Simulation summary

## AlScO3 [No. 161], neutral aluminum-on-scandium antisite defect, 40-atom simulation cell, with respect to the elemental phases
GGA-PBEsol results
defect formation energy: 1.67 eV

## Sn3GeO8 [No. 71], nitrogen-on-oxygen substitution (site 3 of 3), 1 out of 16
GGA-PBE results
largest spin moment on one atom: 0.929 μB

## GaAl3In4S3Se5 [No. 6]
PBE+D3(BJ) results
energy of formation: -0.61 eV/atom

## Cr2Ti3Hf3N8 [No. 71]
PET-OMat-S (machine-learned potential) results
shear modulus (Hill average): 127.0 GPa
Young's modulus (Hill average): 325.4 GPa
highest zone-centre vibration of the computed cell: 620.8 cm⁻¹
energy of mixing from Ti3CrN4 and Hf3CrN4 in the P4/mmm structure: 12.49 meV/atom
Poisson's ratio (Hill average): 0.281
longitudinal speed of sound in a polycrystal: 6.815 km/s

## PbSe [Cmcm], sheet, 2 layers
PBE0@PBE results
ionization energy: 5.16 eV

## Pt2GeSi, slab cut parallel to the (100) plane, thickness ≈ 7 Å, indexed as {110} in the underlying tetragonal cell
DFT-LDA results
theoretical band gap: 0.00 eV

## Sn3GeC4, 2D form
PBE+D3(BJ) results
ionization energy: 4.59 eV

## GeBi2Sb2Te7 [No. 156], neutral antimony-on-bismuth antisite defect (site 2 of 2), 36-atom supercell
rev-vdW-DF2 results
mean outward shift of the defect site's first shell of neighbours: -0.048 Å
largest shift of a host atom: 0.069 Å

## GaSc(110) [No. 221], 9.5 Å thick layer
PET-MAD-S 1.6 (machine-learned potential) results
surface energy: 1.18 J/m2

## In2TeSe [No. 8]
PET-MAD-S 1.6+D3(BJ) (machine-learned potential) results
energy of formation: -0.56 eV/atom

## Ti3MoSi8 [C222]
GGA-PBE results
density of states within about 0.4 eV of the Fermi level: 0.316 states/eV per atom

## Co, (0001) film, about 12 Å thick, with Ir for the outermost Co
DFT-LDA results
density of states within about 0.2 eV of the Fermi level: 1.172 states/eV per atom
spin polarisation near the Fermi level: -16.87 %
largest spin moment on one atom: 1.659 μB

## AlSb, slab cut parallel to the (100) plane, t ≈ 14 Å, outermost Sb atoms replaced with P
DFT-LDA results
remark: doubtful
density of states within about 0.2 eV of the Fermi level: 0.539 states/eV per atom

## orthorhombic PtSi(010) [No. 62], 7.3 Å thick layer
DFT-LDA results
work function: 5.13 eV
observed: PtSi (Pnma): work function = 4.97 eV

## GaAl3In8P12 [No. 1]
PET-OMAD-S (machine-learned potential) results
shear modulus (Hill average): 33.03 GPa
Young's modulus (Hill average): 85.64 GPa
highest zone-centre vibration of the computed cell: 415.1 cm⁻¹
energy of mixing from In2GaP3 and In2AlP3 in the Cm structure: 0.165 meV/atom
Poisson's ratio (Hill average): 0.296
Vickers hardness (empirical estimate): 4.988 GPa

## AlAs, neutral arsenic-on-aluminum antisite defect, As-rich environment, 32 atoms per supercell
GGA-PBE results
defect formation energy: 1.23 eV